Computed values

Within DFT (PBEsol), a nanosheet of In₃Ga₅Se₈ (remark: doubtful: the cell and its end members may not have kept one structure) is found to have an E_mix (reference: InSe and GaSe sheets of the same type) of 10.83 meV per atom.